{"compound": "amorphous As35Sb12Te53", "method": "r2SCAN+rVV10", "remark": "a learned potential made the glass", "Born effective charge averaged over As atoms [e]": 0.53, "Born effective charge averaged over Sb atoms [e]": 3.04, "Born effective charge averaged over Te atoms [e]": -1.03}
{"compound": "glassy In0.61Al0.39O1.5", "method": "r2SCAN+rVV10", "remark": "a learned potential made the glass", "Born effective charge averaged over Al atoms [e]": 2.79, "Born effective charge averaged over In atoms [e]": 3.22, "Born effective charge averaged over O atoms [e]": -2.03}
{"compound": "glassy Al0.58Sc0.22Si0.2O1.6", "method": "r2SCAN+rVV10", "remark": "a learned potential made the glass", "Born effective charge averaged over Al atoms [e]": 2.79, "Born effective charge averaged over O atoms [e]": -1.89, "Born effective charge averaged over Sc atoms [e]": 3.48, "Born effective charge averaged over Si atoms [e]": 3.21}
{"compound": "glassy Ge0.44Te0.18Se0.38", "method": "r2SCAN+rVV10", "remark": "a learned potential made the glass", "Born effective charge averaged over Ge atoms [e]": 2.20, "Born effective charge averaged over Se atoms [e]": -1.88, "Born effective charge averaged over Te atoms [e]": -1.41}
{"compound": "amorphous Sb32As28S40", "method": "r2SCAN+rVV10", "remark": "a learned potential made the glass", "Born effective charge averaged over As atoms [e]": 0.09, "Born effective charge averaged over S atoms [e]": -2.15, "Born effective charge averaged over Sb atoms [e]": 2.55}
{"compound": "amorphous Si42Al23Zr23B12 oxynitride with 44% N", "method": "r2SCAN+rVV10", "remark": "a learned potential made the glass", "Born effective charge averaged over Al atoms [e]": 2.84, "Born effective charge averaged over B atoms [e]": 2.14, "Born effective charge averaged over N atoms [e]": -2.44, "Born effective charge averaged over O atoms [e]": -2.10, "Born effective charge averaged over Si atoms [e]": 3.32, "Born effective charge averaged over Zr atoms [e]": 4.61}
{"compound": "glassy silicon boron oxynitride (B/(Si+B) = 0.22, N/(N+O) = 0.7)", "method": "r2SCAN+rVV10", "remark": "a learned potential made the glass", "Born effective charge averaged over B atoms [e]": 2.13, "Born effective charge averaged over N atoms [e]": -2.27, "Born effective charge averaged over O atoms [e]": -1.94, "Born effective charge averaged over Si atoms [e]": 3.30}
{"compound": "amorphous Nb62Ti20Al11Si7 oxide", "method": "r2SCAN+rVV10", "remark": "a learned potential made the glass", "Born effective charge averaged over Al atoms [e]": 3.50, "Born effective charge averaged over Nb atoms [e]": 6.05, "Born effective charge averaged over O atoms [e]": -2.42, "Born effective charge averaged over Si atoms [e]": 4.08, "Born effective charge averaged over Ti atoms [e]": 5.11}
{"compound": "glassy Ti0.62Bi0.38O1.81", "method": "r2SCAN+rVV10", "remark": "a learned potential made the glass", "Born effective charge averaged over Bi atoms [e]": 4.56, "Born effective charge averaged over O atoms [e]": -2.70, "Born effective charge averaged over Ti atoms [e]": 5.08}
{"compound": "glassy In0.43Ge0.22Sn0.19Si0.16O1.78", "method": "r2SCAN+rVV10", "remark": "a learned potential made the glass", "Born effective charge averaged over Ge atoms [e]": 3.44, "Born effective charge averaged over In atoms [e]": 3.31, "Born effective charge averaged over O atoms [e]": -1.95, "Born effective charge averaged over Si atoms [e]": 3.30, "Born effective charge averaged over Sn atoms [e]": 3.96}
{"compound": "glassy B0.05C0.9N0.05 (mass density 3.092 g cm⁻³)", "method": "r2SCAN+rVV10", "remark": "a learned potential made the glass", "Born effective charge averaged over B atoms [e]": 1.07, "Born effective charge averaged over C atoms [e]": 0.02, "Born effective charge averaged over N atoms [e]": -1.43}
{"compound": "an amorphous solid of 24.7% Li2O, 75.3% B2O3 by moles", "method": "r2SCAN+rVV10", "remark": "a learned potential made the glass", "Born effective charge averaged over B atoms [e]": 2.24, "Born effective charge averaged over Li atoms [e]": 1.08, "Born effective charge averaged over O atoms [e]": -1.56}
{"compound": "glassy Ge0.12As0.15Te0.1Se0.63", "method": "r2SCAN+rVV10", "remark": "a learned potential made the glass", "Born effective charge averaged over As atoms [e]": 1.74, "Born effective charge averaged over Ge atoms [e]": 2.49, "Born effective charge averaged over Se atoms [e]": -0.97, "Born effective charge averaged over Te atoms [e]": 0.68}
{"compound": "amorphous Ge42S38Te20", "method": "r2SCAN+rVV10", "remark": "a learned potential made the glass", "Born effective charge averaged over Ge atoms [e]": 2.27, "Born effective charge averaged over S atoms [e]": -1.86, "Born effective charge averaged over Te atoms [e]": -1.17}
{"compound": "glassy hafnium aluminum lanthanum oxynitride (Al/(Hf+Al+La) = 0.05, La/(Hf+Al+La) = 0.05, N/(N+O) = 0.5)", "method": "r2SCAN+rVV10", "remark": "a learned potential made the glass", "Born effective charge averaged over Al atoms [e]": 2.96, "Born effective charge averaged over Hf atoms [e]": 4.81, "Born effective charge averaged over La atoms [e]": 4.39, "Born effective charge averaged over N atoms [e]": -3.30, "Born effective charge averaged over O atoms [e]": -2.73}
{"compound": "glassy silicon yttrium oxynitride (Y/(Si+Y) = 0.28, N/(N+O) = 0.23)", "method": "r2SCAN+rVV10", "remark": "a learned potential made the glass", "Born effective charge averaged over N atoms [e]": -2.25, "Born effective charge averaged over O atoms [e]": -1.93, "Born effective charge averaged over Si atoms [e]": 3.22, "Born effective charge averaged over Y atoms [e]": 3.67}
{"compound": "glassy hafnium lanthanum silicon oxynitride (La/(Hf+La+Si) = 0.39, Si/(Hf+La+Si) = 0.11, N/(N+O) = 0.47)", "method": "r2SCAN+rVV10", "remark": "a learned potential made the glass", "Born effective charge averaged over Hf atoms [e]": 4.48, "Born effective charge averaged over La atoms [e]": 4.19, "Born effective charge averaged over N atoms [e]": -3.14, "Born effective charge averaged over O atoms [e]": -2.65, "Born effective charge averaged over Si atoms [e]": 3.12}
{"compound": "glassy Si0.37Te0.63", "method": "r2SCAN+rVV10", "remark": "a learned potential made the glass", "Born effective charge averaged over Si atoms [e]": 1.50, "Born effective charge averaged over Te atoms [e]": -0.88}
{"compound": "a-Hf0.57Al0.43Ox", "method": "r2SCAN+rVV10", "remark": "a learned potential made the glass", "Born effective charge averaged over Al atoms [e]": 3.00, "Born effective charge averaged over Hf atoms [e]": 4.79, "Born effective charge averaged over O atoms [e]": -2.26}
{"compound": "glassy In0.68Sn0.26W0.06O1.72", "method": "r2SCAN+rVV10", "remark": "a learned potential made the glass", "Born effective charge averaged over In atoms [e]": 3.35, "Born effective charge averaged over O atoms [e]": -2.13, "Born effective charge averaged over Sn atoms [e]": 4.07, "Born effective charge averaged over W atoms [e]": 5.75}
{"compound": "glassy Ta0.57La0.43O2.07", "method": "r2SCAN+rVV10", "remark": "a learned potential made the glass", "Born effective charge averaged over La atoms [e]": 4.35, "Born effective charge averaged over O atoms [e]": -2.44, "Born effective charge averaged over Ta atoms [e]": 5.57}
{"compound": "glassy Zr0.36Hf0.26Nb0.23Sr0.15O1.96", "method": "r2SCAN+rVV10", "remark": "a learned potential made the glass", "Born effective charge averaged over Hf atoms [e]": 4.95, "Born effective charge averaged over Nb atoms [e]": 5.65, "Born effective charge averaged over O atoms [e]": -2.45, "Born effective charge averaged over Sr atoms [e]": 2.72, "Born effective charge averaged over Zr atoms [e]": 5.09}
{"compound": "glassy Al0.45Si0.3Y0.25O1.65", "method": "r2SCAN+rVV10", "remark": "a learned potential made the glass", "Born effective charge averaged over Al atoms [e]": 2.76, "Born effective charge averaged over O atoms [e]": -1.87, "Born effective charge averaged over Si atoms [e]": 3.13, "Born effective charge averaged over Y atoms [e]": 3.61}
{"compound": "glassy Hf0.74Mg0.19Al0.07O1.78", "method": "r2SCAN+rVV10", "remark": "a learned potential made the glass", "Born effective charge averaged over Al atoms [e]": 3.05, "Born effective charge averaged over Hf atoms [e]": 4.89, "Born effective charge averaged over Mg atoms [e]": 2.17, "Born effective charge averaged over O atoms [e]": -2.39}
{"compound": "glassy Zn0.55Sn0.3Ga0.15O1.38", "method": "r2SCAN+rVV10", "remark": "a learned potential made the glass", "Born effective charge averaged over Ga atoms [e]": 2.92, "Born effective charge averaged over O atoms [e]": -2.05, "Born effective charge averaged over Sn atoms [e]": 3.94, "Born effective charge averaged over Zn atoms [e]": 2.17}
{"compound": "glassy Ge0.1As0.32S0.58", "method": "r2SCAN+rVV10", "remark": "a learned potential made the glass", "Born effective charge averaged over As atoms [e]": 1.52, "Born effective charge averaged over Ge atoms [e]": 2.65, "Born effective charge averaged over S atoms [e]": -1.30}
{"compound": "glassy Ti0.62Ta0.23Sc0.1Zr0.05O2.06", "method": "r2SCAN+rVV10", "remark": "a learned potential made the glass", "Born effective charge averaged over O atoms [e]": -2.58, "Born effective charge averaged over Sc atoms [e]": 4.07, "Born effective charge averaged over Ta atoms [e]": 6.32, "Born effective charge averaged over Ti atoms [e]": 5.14, "Born effective charge averaged over Zr atoms [e]": 5.61}
{"compound": "amorphous As13Se58S29", "method": "r2SCAN+rVV10", "remark": "a learned potential made the glass", "Born effective charge averaged over As atoms [e]": 1.67, "Born effective charge averaged over S atoms [e]": -0.50, "Born effective charge averaged over Se atoms [e]": -0.14}
{"compound": "glassy Zr0.5Bi0.39Nb0.11O1.86", "method": "r2SCAN+rVV10", "remark": "a learned potential made the glass", "Born effective charge averaged over Bi atoms [e]": 4.26, "Born effective charge averaged over Nb atoms [e]": 5.87, "Born effective charge averaged over O atoms [e]": -2.64, "Born effective charge averaged over Zr atoms [e]": 5.22}
{"compound": "amorphous Si66Al17B17 oxynitride with 54% N", "method": "r2SCAN+rVV10", "remark": "a learned potential made the glass", "Born effective charge averaged over Al atoms [e]": 2.74, "Born effective charge averaged over B atoms [e]": 2.03, "Born effective charge averaged over N atoms [e]": -2.20, "Born effective charge averaged over O atoms [e]": -1.89, "Born effective charge averaged over Si atoms [e]": 3.24}
{"compound": "glassy Ge0.26Te0.67Se0.07", "method": "r2SCAN+rVV10", "remark": "a learned potential made the glass", "Born effective charge averaged over Ge atoms [e]": 2.09, "Born effective charge averaged over Se atoms [e]": -1.68, "Born effective charge averaged over Te atoms [e]": -0.66}
{"compound": "glassy Hf0.77Nb0.23O2.12", "method": "r2SCAN+rVV10", "remark": "a learned potential made the glass", "Born effective charge averaged over Hf atoms [e]": 5.14, "Born effective charge averaged over Nb atoms [e]": 5.72, "Born effective charge averaged over O atoms [e]": -2.48}